First-principles data

crystal, space group, theory, orbital contribution to the Mn magnetic moment with spins oriented along the c axis [μ_B], μ_orb of Mn (spins ∥ a) [μ_B]
ZrMnGa₅, "P4/mmm, No. 123", r2SCAN + spin-orbit coupling, 0.016, 0.021